[r²SCAN] (111)-oriented cubic Mg3V2Al18 surface (space group Fd-3m), terminated by 3 Al over Mg3V and, on the other side, terminated by Mg over 3 Al: mean surface energy = 1.17 J/m², mean tensile surface stress averaged over directions = 2.1 N/m
[r²SCAN] YbOs2Si2 (space group I4/mmm), (101) surface, ending in Yb over Os and, on the other side, ending in Os over Si: mean surface energy = 2.47 J/m², mean tensile surface stress averaged over directions = 1.1 N/m
[r²SCAN] (10-11)-oriented rhombohedral SrGa3(BO3)4 surface (space group R32), terminated by O over O and B and, on the other side, terminated by O over O and Ga: mean surface energy = 0.63 J/m², mean tensile surface stress averaged over directions = 2.9 N/m
[r²SCAN] (110)-oriented tetragonal Zn3MnSe4 surface (space group I-42m), terminated by ZnMnSe2 over Zn2Se2 and, on the other side, terminated by Zn2Se2 over ZnMnSe2: mean surface energy = 0.44 J/m², mean tensile surface stress averaged over directions = 0.3 N/m
[r²SCAN] (001)-oriented tetragonal Ca2ScRh4As3 surface (space group P-4m2), terminated by half a layer of Rh over Ca and, on the other side, terminated by half a layer of Rh over ScAs: mean surface energy = 1.16 J/m², mean tensile surface stress averaged over directions = 2.4 N/m
[r²SCAN] (0001)-oriented hexagonal dipalladium silicide surface (space group P-62m), terminated by Pd3Si2 over Pd3Si and, on the other side, terminated by Pd3Si over Pd3Si2: mean surface energy = 1.60 J/m², mean tensile surface stress averaged over directions = 0.9 N/m
[r²SCAN] (001)-oriented tetragonal Pd5InAs surface (space group P4/mmm), terminated by As over 2 Pd and, on the other side, terminated by 2 Pd over PdIn: mean surface energy = 1.48 J/m², mean tensile surface stress averaged over directions = 1.2 N/m
[r²SCAN] MgZn3F8 (space group Cm), (110) surface, ending in F over F and Mg and, on the other side, ending in F over F and Zn: mean surface energy = 0.42 J/m², mean tensile surface stress averaged over directions = 0.9 N/m
[r²SCAN] Sc4PtZn2Ga (space group R-3m), (0001) surface, ending in half a plane of Zn over Sc: mean surface energy = 1.51 J/m², mean tensile surface stress averaged over directions = 1.9 N/m
[r²SCAN] (110)-oriented cubic Ti7VN8 surface (space group Fm-3m), terminated by Ti4N4 over Ti3VN4 and, on the other side, terminated by Ti3VN4 over Ti4N4: mean surface energy = 2.94 J/m², mean tensile surface stress averaged over directions = 1.3 N/m
[r²SCAN] (10-11)-oriented rhombohedral CuGeAsS surface (space group R3m), terminated by half a layer of Cu over As and, on the other side, terminated by half a layer of Cu over S: mean surface energy = 0.81 J/m², mean tensile surface stress averaged over directions = 0.5 N/m
[r2SCAN+rVV10] (33-1)-oriented monoclinic Mg2MnTe3 surface (space group Cc), terminated by Mg2MnTe3 over Mg2MnTe3: mean surface energy = 0.48 J/m², mean tensile surface stress averaged over directions = 0.2 N/m
[r²SCAN] (110)-oriented cubic ZrIr2 surface (space group Fd-3m), terminated by Ir over ZrIr and, on the other side, terminated by ZrIr over Ir: mean surface energy = 2.16 J/m², mean tensile surface stress averaged over directions = 1.3 N/m
[r2SCAN+rVV10] ZnInGaTeSe3 (space group P1), (001) surface, ending in half a plane of Ga over 2 Se and, on the other side, ending in half a plane of Ga over Te: mean surface energy = 0.77 J/m², filled surface states above valence top = 0.33 eV, mean tensile surface stress averaged over directions = 0.5 N/m
[r²SCAN] (110)-oriented tetragonal Tb2Ni2Sn surface (space group P4/mbm), terminated by half a layer of Tb over 2 Sn and, on the other side, terminated by half a layer of Tb over Ni: mean surface energy = 1.37 J/m², mean tensile surface stress averaged over directions = 1.0 N/m
[r²SCAN] (100)-oriented tetragonal Ti2MnCoRh2Ga2 surface (space group P-4m2), terminated by TiMnRhGa over TiCoRhGa and, on the other side, terminated by TiCoRhGa over TiMnRhGa: mean surface energy = 1.98 J/m², mean tensile surface stress averaged over directions = 2.4 N/m
[r²SCAN] (110)-oriented orthorhombic Fe14GaGe surface (space group Cmmm), terminated by Fe3Ge over 4 Fe and, on the other side, terminated by 4 Fe over Fe3Ga: mean surface energy = 2.27 J/m², mean tensile surface stress averaged over directions = 1.7 N/m
[r²SCAN] (101)-oriented tetragonal Nb4Co4Si7 surface (space group I4/mmm), terminated by Si (out of NbSi3) over Si, 2 Nb, 2 Co (out of Co2Si) and 2 Si and, on the other side, terminated by Si (out of Co2Si) over NbSi2 (out of NbSi3) and 2 Co: mean surface energy = 2.50 J/m², mean tensile surface stress averaged over directions = 1.9 N/m
[r2SCAN+rVV10] (111)-oriented monoclinic Cd2Sn2Sb3As surface (space group C2), terminated by Cd over CdSn2 and, on the other side, terminated by Sb3As over CdSn2: mean surface energy = 0.54 J/m², mean tensile surface stress averaged over directions = 0.2 N/m
[r²SCAN] (33-1)-oriented monoclinic GaAl2P3 surface (space group Cc), terminated by GaAl2P3 over GaAl2P3: mean surface energy = 1.00 J/m², empty surface states below conduction bottom = 0.46 eV, mean tensile surface stress averaged over directions = 0.6 N/m
[r²SCAN] (101)-oriented tetragonal Be2SnSiP4 surface (space group I-4), terminated by half a layer of Be over P and Sn and, on the other side, terminated by half a layer of Be over P: mean surface energy = 1.21 J/m², mean tensile surface stress averaged over directions = 1.2 N/m
[r²SCAN] (0001)-oriented hexagonal Sr4Mn3Ge3O15 surface (space group P63/m), terminated by Sr4Ge3O9 over Mn3O6 and, on the other side, terminated by Mn3O6 over Sr4Ge3O9: mean surface energy = 1.15 J/m², mean tensile surface stress averaged over directions = 1.4 N/m
[r2SCAN+rVV10] (010)-oriented orthorhombic Ca3Au2Bi2 surface (space group Cmmm), terminated by Ca over Au and, on the other side, terminated by Bi over Ca: mean surface energy = 1.00 J/m², mean tensile surface stress averaged over directions = -0.7 N/m
[r²SCAN] (001)-oriented orthorhombic Hf3TiN2 surface (space group Amm2), terminated by Ti over N and, on the other side, terminated by Hf over Hf2N: mean surface energy = 2.27 J/m², mean tensile surface stress averaged over directions = 1.4 N/m